DFT results

When the (010) surface plane of SrPb intermetallic in Cmcm is calculated with DFT-PBE, the electron work function is 2.36 eV.

We ran r²SCAN+rVV10 on the (001) surface of KPdGe in P4/nmm and found that its electron work function is 1.62 eV.

When the (101) surface plane of YPd<sub>2</sub>Si (yttrium palladium silicide) in Pnma is calculated with DFT-r2SCAN, the electron work function is 3.08 eV.

When the (100) surface of Ni5S8 in F-43m (no spin) is calculated with DFT-PBE, the electron work function is 5.38 eV.